Calculated properties

With r2SCAN, we obtain for Mo$_{23}$Rh$_4$Al$_3$ in P4/mmm, #123 a ΔH$_f$ of -0.19 eV per atom.
With HSE06, we obtain for MgCdTe2 in I-42d a theoretical direct gap E$_g$^dir of 2.45 eV and a theoretical band-gap energy (incl. SOC) of 2.16 eV.
Calculations on Cu2W4O13 in P-1 with r2SCAN yield a magnetic moment per atom of 0.00 μB/atom.
Calculations on the (11-26) face of CaSi(BO$_3$)$_2$ in R-3, #148 with r2SCAN yield a surface energy γ of 0.92 J/m^2.
With r2SCAN, we obtain for K$_3$Cr$_2$V$_2$F$_{13}$ in I4/mmm, #139 (remark: the magnetic order is undecided) a magnetic moment per atom of 0.00 μB/atom.
Calculations on NaAlS2 in I-42d with r2SCAN yield a conduction-band density of states effective mass of 0.31 m0, a hole density-of-states effective mass of 2.42 m0, a smallest splitting between the lowest and next conduction bands near the conduction band minimum of 0.19 eV, a smallest principal value of the conduction-band effective mass tensor of 0.31 m0, a largest principal value of the conduction-band effective mass tensor of 0.32 m0 and a magnitude of the exchange splitting of the conduction band edge of 0.00 eV.
With r2SCAN, we obtain for the (0001) surface of Sc2C in R-3m a surface energy γ of 1.08 J/m^2.
Calculations on LiTlMg$_2$Zn$_4$S$_8$ in P-4, #81 with HSE06 yield a theoretical band-gap energy (incl. SOC) of 2.61 eV.